formula; space group; functional; reflectance (450 nm) [%]; reflectance (550 nm) [%]; reflectance (633 nm) [%]; reflectance (650 nm) [%]
AlNi2Y; P6_3/mmc; r²SCAN; 51; 57; 53; 53